When orthorhombic CaZrO₃ is calculated with DFT-r2SCAN, the mean effective mass m* of the heavier charge carrier is 2.71 mₑ and the ⟨m*⟩(heavier carrier)/⟨m*⟩(lighter carrier) is 2.72.